{"formula": "free-standing (11-20) film of 8 cation layers cut from hexagonal (P-3m1) La2O3", "case": "indexed with a = 3.9 Å, b = 3.9 Å, c = 6.1 Å, coverage of 4 H2O per 41 Å² on each surface", "xc": "PBEsol on r2SCAN+rVV10 geometries", "remark": "not checked against measurements; some molecules are loosely bound and turn easily; sensitive to the arrangement of H", "absolute electrostatic potential energy difference between the vacuum regions on either side of the slab [eV]": 0.17}
{"formula": "a free-standing (111) film of 5 cation layers cut from cubic (Fm-3m) ZrO2", "case": "with 2 H2O taken up on each face per 45 Å² cell", "xc": "r2SCAN+rVV10", "remark": "not checked against measurements; the film left that phase as it relaxed, and what it became depends on the search; sensitive to the arrangement of H", "absolute electrostatic potential energy difference between the vacuum regions on either side of the slab [eV]": 0.00}